Calculated properties

Task: estimate the SevenNet-0 (machine-learned potential) result for InGaAl₂N₄ in Pm (+2.25% equibiaxial strain in (010)).
Answer: V/N 12.6 A^3/atom

Task: estimate the GGA-PBEsol result for ordered Ta₀.₂Nb₀.₈N in Amm2 (+1.6% equibiaxial strain in (001)).
Answer: V/N 10.9 A^3/atom